Simulation summary

Within GFN1-xTB (tight binding), gamma-silicon nitride (under 20 GPa) is found to have a H − H(I-43d) of -201.5 meV/atom.